DFT results

| compound | case | method | remark | Zr 3d5/2 BE shift from the substrate signal [eV] | Zr 3d5/2 initial-state shift vs. the substrate line [eV] | final-state contribution to the Zr 3d5/2 core-level shift relative to the substrate peak [eV] |
|---|---|---|---|---|---|---|
| hydroxylated monoclinic ZrO2(-111) surface (4.5 bridging OH/nm²) | surface Zr atom (bonded to 6 O, and to O of the adsorbate; 1.8 Å below the adsorbate-free surface's top heavy atom; one of 2 alike) beside reacted HCOOH (split into CHO2 (on Zr) and H (on O)), surface coverage 0.75 nm⁻² | r2SCAN ΔSCF on r2SCAN+rVV10 geometries | its lab check passed, but had no case like this; other products may be lower; less sure for a transition metal in a compound | 0.13 | 0.05 | 0.08 |